DFT-PBEsol gives orthorhombic Sc3LaSe6 [Imm2] a formation energy per atom of -1.65 eV/atom.